DFT results

Q: What does PET-OMat-S+D3(BJ) (machine-learned potential) give for Tl2Te5 (I4/m) (remark: without LO-TO splitting)?
A: The highest Γ-point phonon frequency is 150 cm-1.

Q: What does PET-OMat-S (machine-learned potential) give for CaF2-type nickel disilicide (remark: without LO-TO splitting)?
A: The highest Γ-point phonon frequency is 300 cm-1.

Q: What does MACE-MPA-0+D3(BJ) (machine-learned potential) give for TiSiO4 (I-4) (remark: without LO-TO splitting)?
A: The highest Γ-point phonon frequency is 945 cm-1.

Q: What does PET-OMat-S (machine-learned potential) give for CaCd2 (#139) (remark: doubtful: it relaxed to a cell whose proportions differ from the given one's by over 8%; without LO-TO splitting)?
A: The highest Γ-point phonon frequency is 142 cm-1.

Task: estimate the DFT (PBE) result for gamma-titanium monohydride (#131) (biaxially strained by -1.5% in the (001) plane) (remark: without LO-TO splitting).
Answer: highest Γ-point phonon frequency 1445 cm-1

Task: estimate the SevenNet-l3i5 (machine-learned potential) result for CaO6PbSn2 (#99) (remark: without LO-TO splitting).
Answer: highest Γ-point phonon frequency 677 cm-1

Q: What does vdW-DF-cx give for B3InSb4 (#215) (remark: without LO-TO splitting)?
A: The highest Γ-point phonon frequency is 521 cm-1.

Q: What does DFT (PBEsol) give for GaAl5P3As3 (P3m1) (-1% biaxial strain in the (0001) plane) (remark: without LO-TO splitting)?
A: The highest Γ-point phonon frequency is 459 cm-1.